amorphous Al2SiO5, reaction Si-O + HF → Si-F + H-O of one molecule with one Si-O bond, at one 1.63 Å bond picked as typical, with the attacked Si bonded to 4 O, and the leaving O to 2 Si at an angle of 170° to the bond, in the product / r2SCAN+rVV10 (remark: a learned potential made the glass; other bonds change too) / interatomic distance from the attacked Si center to the leaving-group O: 3.57 Å / distance between the attacked Si and the F of the molecule: 1.66 Å / r(F_mol···H_transferred): 1.49 Å / r(leaving O···transferred H): 0.99 Å
3C-SiC (F-43m) with In on 1.56% of the Si sites (7.6×10²⁰ cm⁻³), periodic array of neutral dopants, at the undoped r2SCAN lattice, no spin-orbit coupling / r2SCAN (remark: not checked against measurements; its carriers are neither clearly free nor bound; the valence band edge is ill-defined) / change in energy with doping of the lowest level split from the top of the valence band, for minority spin: -0.169 eV / lowest Ev sublevel spectral weight (minority spin): 53 % / energy shift on doping of the second-lowest component of the split valence band maximum in the minority-spin channel: 0.253 eV / minority-spin spectral weight of the second-lowest level of the split valence band edge: 44 %
surface of dried amorphous SiO₂, with exposed Si atoms under strain and 1.4 free OH per square nanometre, surface Si atom (bonded to 4 O, and to N of the adsorbate; 1.5 Å below the adsorbate-free surface's top heavy atom) beside intact adsorbed imidazole, adsorbate coverage of 0.69 per nm² / r2SCAN ΔSCF on r2SCAN+rVV10 geometries (remark: its lab check passed, but had no case like this; one small patch, and a learned potential made the glass; the surface is metastable, as it has a lower form) / Si 2p3/2 BE (vs. E_vac of the adsorbate-free surface, one-point calibration to experiment): 109.18 eV / Si 2p3/2 chemical shift referenced to the substrate's own Si 2p3/2 line: 0.37 eV / initial-state contribution to the substrate-referenced silicon 2p3/2 binding-energy shift: 0.64 eV / Si 2p3/2 core-level shift from the substrate line (final-state part only): -0.27 eV
(110) slab in vacuum with 9 cation layers cleaved from bulk rock-salt AlN (space group Fm-3m), uncovered surfaces / r2SCAN+rVV10 (remark: not checked against measurements) / mean bond length in cation plane 1 from each surface, averaged over both sides: 1.958 Å / mean bond length in cation plane 2 from each surface, averaged over both sides: 1.995 Å / mean bond length in cation plane 3 from each surface, averaged over both sides: 2.017 Å / mean bond length in cation plane 4 from each surface, averaged over both sides: 2.012 Å / mean bond length in cation plane 5 from each surface, averaged over both sides: 2.016 Å
gaseous Ir(SiH3)(CO)2, name: dicarbonyl(silyl)iridium / binary-encounter-Bethe (BEB) theory on Hartree-Fock orbitals with an ωB97M-V threshold (remark: not checked against measurements; Hartree-Fock's electronic state may differ from DFT's) / total cross section for ionization by electron impact at 10 eV: 0.277 Å² / total cross section for ionization by electron impact at 12 eV: 1.03 Å² / total cross section for ionization by electron impact at 15 eV: 2.82 Å² / total cross section for ionization by electron impact at 20 eV: 5.81 Å² / total cross section for ionization by electron impact at 30 eV: 10.6 Å² / total cross section for ionization by electron impact at 50 eV: 14.5 Å²
gas-phase DEA channel SiCl₃(OSiH₃) + e⁻ → SiCl₃⁻ + SiH₃O / CCSD(T)//ωB97X-D3(BJ) (remark: not checked against measurements) / thermochemical threshold Eth(0 K): 2.99 eV
overall reaction IrF₆(g) + 3 SiH(CH₃)₃(g) → Ir(s) + 3 SiF(CH₃)₃(g) + 3 HF(g) / optB88-vdW//rev-vdW-DF2 (remark: this method missed its lab check, putting depositions too far uphill) / electronic contribution to the reaction energy: -9.93 eV / thermodynamic driving force as ΔG of reaction at 200 °C, each gas at 1 bar: -11.13 eV / thermodynamic driving force as ΔG of reaction at 300 °C, each gas at 1 bar: -11.40 eV / thermodynamic driving force as ΔG of reaction at 400 °C, each gas at 1 bar: -11.68 eV
TiSi₂ (Fddd), randomly placed interstitial N atoms, 2.9 for every 100 atomic sites of the perfect crystal / PBEsol / root-mean-square displacement of atoms from their ideal lattice positions: 0.11 Å / largest principal strain against the perfect crystal at equal volume (in any cell, uncertain by up to 2 points): 1.0 % / average number of Si neighbors per interstitial atom: 2 / average number of Ti neighbors per interstitial atom: 1